First-principles data

L12 YIn3, (001) biaxial strain, ε = -0.5%; PET-OMat-S (machine-learned potential); E_strained − E_unstrained: 0.190 meV per atom; average in-plane stress (σxx + σyy)/2 (tensile > 0): -0.260 GPa
wurtzite silicon carbide, (0001) biaxial strain, ε = -0.8%; PBEsol; E_strained − E_unstrained: 2.570 meV per atom; average in-plane stress (σxx + σyy)/2 (tensile > 0): -4.973 GPa
AlBP2 (R3m), +1% uniaxial strain along [11-20]; LDA; E_strained − E_unstrained: 0.891 meV per atom; uniaxial stress (tension positive): 1.808 GPa
rock-salt lanthanum monotelluride (Fm-3m, no. 225), (111) biaxial strain, ε = -3%; MACE-MPA-0 (machine-learned potential); E_strained − E_unstrained: 9.426 meV per atom; average in-plane stress (σxx + σyy)/2 (tensile > 0): -1.435 GPa
Pd (Fm-3m), +2.25% biaxial strain in the (001) plane; GFN1-xTB (tight binding); E_strained − E_unstrained: -0.446 meV per atom; average in-plane stress (σxx + σyy)/2 (tensile > 0): 0.728 GPa
potassium tantalate (Pm-3m, no. 221), (001) biaxial strain, ε = -2.4%; PET-OMAD-S (machine-learned potential); E_strained − E_unstrained: 23.66 meV per atom; average in-plane stress (σxx + σyy)/2 (tensile > 0): -13.26 GPa
potassium (Im-3m, no. 229), -2.4% (110) biaxial strain, out-of-plane dimension fixed; MACE-MPA-0 (machine-learned potential); E_strained − E_unstrained: 2.708 meV per atom; average in-plane stress (σxx + σyy)/2 (tensile > 0): -0.248 GPa
beta-PdCu, +2% uniaxial deformation along [110], cell otherwise fixed; MEAM (force field); E_strained − E_unstrained: 3.805 meV per atom; uniaxial stress (tension positive): 4.673 GPa
fluorite-type PtAl2 (Fm-3m), +4.5% biaxial strain in the (110) plane, other dimensions held; MEAM (force field); E_strained − E_unstrained: 54.65 meV per atom; average in-plane stress (σxx + σyy)/2 (tensile > 0): 9.428 GPa
zinc-blende CdSe (F-43m), +0.8% biaxial strain in the (001) plane; PBE+D3(BJ); E_strained − E_unstrained: 0.414 meV per atom; average in-plane stress (σxx + σyy)/2 (tensile > 0): 0.312 GPa
zinc-blende ZnS (F-43m, no. 216), uniaxial [111] strain of -2.4%; Stillinger-Weber (force field); E_strained − E_unstrained: 2.532 meV per atom; uniaxial stress (tension positive): -1.782 GPa
Ge3Si (P-4m2), +3% biaxial strain in the (001) plane; MS2; E_strained − E_unstrained: 17.20 meV per atom; average in-plane stress (σxx + σyy)/2 (tensile > 0): 4.108 GPa
aluminum arsenide, uniaxial [001] strain of +1.5%; LDA; E_strained − E_unstrained: 1.233 meV per atom; uniaxial stress (tension positive): 1.201 GPa
tetragonal silicon disulfide, (001) biaxial strain, ε = -4.5%; r2SCAN; E_strained − E_unstrained: 7.526 meV per atom; average in-plane stress (σxx + σyy)/2 (tensile > 0): -1.173 GPa
δ-AuSn (P63/mmc), -1.6% biaxial strain in the (11-20) plane; PET-MAD-S 1.6 (machine-learned potential); E_strained − E_unstrained: 3.551 meV per atom; average in-plane stress (σxx + σyy)/2 (tensile > 0): -1.571 GPa
zinc-blende ZnO, +2% uniaxial deformation along [001], cell otherwise fixed; Tersoff (force field); E_strained − E_unstrained: 2.940 meV per atom; uniaxial stress (tension positive): 4.026 GPa
rock-salt calcium selenide, +3% uniaxial deformation along [001], cell otherwise fixed; MACE-MPA-0+D3(BJ) (machine-learned potential); E_strained − E_unstrained: 7.818 meV per atom; uniaxial stress (tension positive): 3.057 GPa
AlBNP (P3m1, no. 156), +2.4% (0001) biaxial strain, out-of-plane dimension fixed; PBE; E_strained − E_unstrained: 16.98 meV per atom; average in-plane stress (σxx + σyy)/2 (tensile > 0): 9.364 GPa
C (Fd-3m), -0.8% uniaxial strain along [001]; MEAM (force field); E_strained − E_unstrained: 0.449 meV per atom; uniaxial stress (tension positive): -3.180 GPa
magnesium oxide, (001) biaxial strain, ε = -1.2%; PBEsol; E_strained − E_unstrained: 2.900 meV per atom; average in-plane stress (σxx + σyy)/2 (tensile > 0): -4.224 GPa
PtS (P42/mmc), -2.25% uniaxial strain along [001], other dimensions held; LDA; E_strained − E_unstrained: 10.46 meV per atom; uniaxial stress (tension positive): -8.376 GPa
Hf2Ge (I4/mcm), -1.2% biaxial strain in the (001) plane; PET-OMAD-S (machine-learned potential); E_strained − E_unstrained: 3.584 meV per atom; average in-plane stress (σxx + σyy)/2 (tensile > 0): -2.549 GPa
rock-salt TiN (Fm-3m), +3.6% uniaxial strain along [001], other dimensions held; MEAM (force field); E_strained − E_unstrained: 21.74 meV per atom; uniaxial stress (tension positive): 19.14 GPa
rock-salt sodium bromide (Fm-3m, no. 225), (111) biaxial strain, ε = +2%; PBEsol+D3(BJ); E_strained − E_unstrained: 2.035 meV per atom; average in-plane stress (σxx + σyy)/2 (tensile > 0): 0.715 GPa